{"compound": "CuC3NH4I", "space_group": "P-1", "system": "S on N's site, in equilibrium with the phases into which the crystal would decompose", "method": "r2SCAN+rVV10 with HSE06 band edges", "formation energy with Fermi level at valence band top (charge 0) [eV]": 1.10}
{"compound": "trigonal K2TeO3", "space_group": "P-3, trigonal", "system": "K self-interstitial (K_i), growth conditions giving the lowest defect formation energy", "method": "r2SCAN with HSE06 band edges", "formation energy with Fermi level at valence band top (charge +1) [eV]": -1.25}
{"compound": "monoclinic Pb2Ti3O8", "space_group": "C2/m, monoclinic", "system": "Cr at the Ti position (Cr_Ti), 4h position, fractional coordinates 0, 0.26, 0.5, optimal growth conditions for forming this defect", "method": "r2SCAN+rVV10 with HSE06 band edges", "formation energy with Fermi level at valence band top (charge +2) [eV]": -0.15, "formation energy with Fermi level at valence band top (charge +1) [eV]": -0.03, "formation energy with Fermi level at valence band top (charge 0) [eV]": 0.42}
{"compound": "scheelite-type ScVO4", "space_group": "I41/a, tetragonal", "system": "Zr at the Sc position (Zr_Sc), growth conditions giving the lowest defect formation energy", "method": "r2SCAN with HSE06 band edges", "remark": "further charges may be stable", "formation energy with Fermi level at valence band top (charge 0) [eV]": 0.48}
{"compound": "triclinic C32H28F6N8O4Zn", "space_group": "P-1, triclinic", "system": "S at the F position (S_F), 2i site at (0.5, 1.0, 0.66), in equilibrium with the host's decomposition products", "method": "r2SCAN+rVV10 with HSE06 band edges", "formation energy with Fermi level at valence band top (charge +1) [eV]": -0.46}
{"compound": "petedunnite (CaZnSi2O6)", "space_group": "C2/c", "system": "Ca on Zn's site, in the growth that favours it most", "method": "r2SCAN with HSE06 band edges", "formation energy with Fermi level at valence band top (charge 0) [eV]": 0.64}
{"compound": "BaGe4O9", "space_group": "P321", "system": "interstitial Ba, in the growth that favours it most", "method": "r2SCAN with HSE06 band edges", "formation energy with Fermi level at valence band top (charge +2) [eV]": -4.00, "formation energy with Fermi level at valence band top (charge 0) [eV]": 4.40}
{"compound": "rhombohedral ZnInGaO4", "space_group": "R3m, rhombohedral", "system": "Gd at the Ga position (Gd_Ga), growth conditions giving the lowest defect formation energy", "method": "r2SCAN with HSE06 band edges", "formation energy with Fermi level at valence band top (charge 0) [eV]": 1.43}